(110) twin boundary in monoclinic HfO2 with Al substituted on a Hf site, substituting for Hf 3.6 Å from the boundary plane, charge state -1, 1 solute per 1.15 nm² by DFT-r2SCAN (remark: not checked against measurements; no finite-size charge correction) -> energy change on moving the solute from a substitutional site in bulk HfO2 to the segregation site -0.33 eV